First-principles data

At the r2SCAN level, HgSnS (P2_1/m) (remark: only rough, in a semimetal) shows a ratio of the second-largest to the largest principal plasma energy of 0.67.

According to r2SCAN+rVV10, Zn3Sn2P4Te (F222) has a volume of 23.4 Å^3/atom.

At the r2SCAN level, Gd2Hf4O11 (Cm) shows a G of 102 GPa and a Young's modulus of 265 GPa.

At the r2SCAN+rVV10 level, PbLuMn2Te8 (Amm2) shows a volume of 31.4 Å^3/atom.

According to r2SCAN, the (013) MnRuSn surface (Pnma) has a surface energy of 1.20 J/m2.

According to r2SCAN+rVV10, MnAlSi (Fdd2) has a crystal density of 4.96 g/cm³, a signed distance to the hull of all other phases (positive above) of 64 meV/atom and a cohesive energy of 4.29 eV per atom.

At the at 0 K, r2SCAN+rVV10 level, NaPrSnSe3 (P3m1) shows a largest clamped electro-optic coefficient of 10.52 pm/V, a maximum clamped electro-optic figure of merit n³r of 209.5 pm/V and a maximum clamped electro-optic figure of merit n³r/ε (ε along the field) of 11.05 pm/V.

According to Boltzmann equation in PET-MAD, on a structure that the potential relaxed and DFT didn't, ordered Ge0.75Si0.25O2 (Cmmm) (temperature: 300) has an average lattice thermal conductivity at 300 K from the Boltzmann transport equation with a machine-learned potential of 39.02 W/(m·K), a κL along the highest-κL direction (BTE, MLIP, 300 K) of 48.80 W/(m·K), a lattice thermal conductivity along the least conductive direction at 300 K (BTE, machine-learned potential) of 33.04 W/(m·K), a lattice thermal conductivity anisotropy ratio κ_max/κ_min at 300 K (BTE, machine-learned potential) of 1.48, a mean lattice contribution to the thermal conductivity at 300 K with all elements monoisotopic (Boltzmann equation, machine-learnt potential) of 40.97 W/(m·K) and a mean frequency-normalised phonon linewidth at 300 K from MLIP-based Boltzmann transport of 0.78 %.

At the r2SCAN level, Na2SrN6 (Immm) (remark: the magnetic order is undecided) shows a net magnetization of 0.08 μB/atom.

According to HSE06, K3Mn2O8 (R3m) has a calculated band-gap energy of 0.94 eV.

According to HSE06, Ba12CoHf10TaO36 (R3m) has a calculated band-gap energy of 4.47 eV.

According to r2SCAN, NaLiZnTe2 (P3m1) has a net magnetization of 0.00 μB/atom.

At the r2SCAN level, Cr2Nb8Mo4O7 (P4/mmm) shows an E_f of -1.41 eV per atom.

According to r2SCAN, Ag3Au2In (Pmmm) has a K0 of 107 GPa.

At the PBEsol level, the (221) Ti2WRe surface (Fm-3m) shows a workfunction of 4.17 eV.

At the HSE06 level, ZnAs (zinc monoarsenide) (Pbca) shows a calculated direct gap Eg^dir of 1.39 eV.

According to r2SCAN, C5A3 (pentacalcium trialuminate) has a crystal density of 3.06 g/cm³, a signed distance to the hull of all other phases (positive above) of 0 meV/atom and a cohesive energy of 6.18 eV per atom. Measurements on it find a density of 3067 kg/m³ (X-ray density).

According to r2SCAN, Sc4AlN4 (I4/m) has a crystal density of 4.04 g/cm³, a cohesive energy of 6.05 eV per atom and a DOS at the Fermi level of 0.219 per eV per atom.

At the r2SCAN+rVV10 level, the (110) ordered In0.5Al0.5P surface (I-42d) shows a surface energy of 1.00 J/m2.

At the HSE06 level, BeZnC (F-43m) shows a HSE06 conduction-band complexity factor of 3.4, a HSE06 electron effective mass along the lightest direction of 0.34 m₀, a HSE06 conduction-band effective mass in the heavy-mass direction of 0.34 m₀, a HSE06 minimum direct CB1–CB2 splitting near the CBM of 2.38 eV, an assured Fermi surface complexity factor for electrons from HSE06 of 3.4 and an assured m*_DOS,e (HSE06) of 0.76 m₀.

At the optB86b-vdW level, Rb2O (rubidium oxide) (P-3m1) shows a crystal density of 3.57 g/cm³. In the lab, Rb2O (cubic, Fm-3m) shows a density of 4 g/cm³ (298 K).

At the r2SCAN level, ZrSnO4 (I4_1md) shows a net magnetization of 0.00 μB/atom.

According to r2SCAN+U+rVV10, V2Te2O7F2 (P-1) (remark: the magnetic order is undecided) has a net magnetization of 0.15 μB/atom.

According to r2SCAN+rVV10, TlTaW2Se6 (P-62m) has a crystal density of 8.24 g/cm³, a signed distance to the hull of all other phases (positive above) of 6 meV/atom and a cohesive energy of 5.02 eV per atom.

According to r2SCAN, Mn2Si3 (P-4c2) has a G of 91 GPa and a Young's modulus of 230 GPa.

According to r2SCAN, Lu5In5Te8Se2 (R-3m) has a volume of 32.0 Å^3/atom.

At the r2SCAN+rVV10 level, the (21-30) ScZrTi surface (P-6m2) shows a surface energy of 1.83 J/m2.

At the HSE06 level, BaTcO3 (Pm-3m) (temperature: 300) (remark: without scattering by spins) shows a highest principal lattice thermal conductivity at 300 K from the Peierls–Boltzmann equation with the HSE06 hybrid functional of 12.22 W/(m·K), a HSE06-BTE average κ_lat at 300 K with no isotope scattering of 12.27 W/(m·K), a lattice thermal conductivity κa at 300 K (Boltzmann transport, HSE06 hybrid functional) of 12.22 W/(m·K), a HSE06-BTE κl ∥ b at 300 K of 12.22 W/(m·K) and a lattice thermal conductivity along the c axis at 300 K (BTE, HSE06) of 12.22 W/(m·K).

According to r2SCAN+U, Au4WO5 (I-4) has a G of 6 GPa and a Young's modulus of 16 GPa.

According to r2SCAN, the (411) surface of Mg5Tl2Ga (I4/mcm) has a surface energy of 0.61 J/m2.

At the Boltzmann equation in PET-MAD, on a structure that the potential relaxed and DFT didn't level, Si5C2N4 (Cmc2_1) (temperature: 300, grain: 20) shows a MLIP-BTE fraction of phonon thermal conductivity arising from intermode tunneling at 300 K of 0.19 %, a four-phonon scattering rate normalized to the total rate for heat-carrying phonons at 300 K (BTE with MLP force constants) of 1.5 %, a phonon MFP at 50% of cumulative κL at 300 K from the Boltzmann transport equation with an MLIP of 323.5 nm, a κph(300 K) along a from Boltzmann transport with a machine-learned force field of 254.68 W/(m·K), a BTE-calculated LTC along the b axis at 300 K using a machine-learning force field (MLFF) of 148.07 W/(m·K) and a c-axis κ_lat at 300 K from Boltzmann transport with a machine-learned force field of 88.20 W/(m·K).

At the r2SCAN level, the (102) CaCu2Ga8 surface (I4/mmm) shows a surface energy of 0.90 J/m2.